First-principles data

Task: estimate the r2SCAN meta-GGA result for PtSn₂HfSe₈ (C2/m).
Answer: calculated direct band gap 0.478 eV